Simulation summary

crystal	method	result
3C-SiC:SV⁰ (back atom: Ge) at [¹³C] = 1.1% and [²⁹Si] = 0.56%	r²SCAN hyperfine tensors in a cluster-correlation expansion	spin dephasing time T_2* 3.51 µs; Hahn-echo coherence time T_2 2.81 ms
VV⁰ in 3C-SiC with back Sn, 3.25% ¹³C and 0.5% ²⁹Si	r²SCAN hyperfine tensors in a cluster-correlation expansion (single nuclei)	spin dephasing time T_2* 0.914 µs
NV⁻ in (+0.1, +0.1, 0)%-strained diamond with a back-site Si impurity and ¹³C and ²⁹Si isotope fractions of 0.65% and 6% respectively	r²SCAN hyperfine tensors in a cluster-correlation expansion	spin dephasing time T_2* 2.53 µs; Hahn-echo coherence time T_2 1.50 ms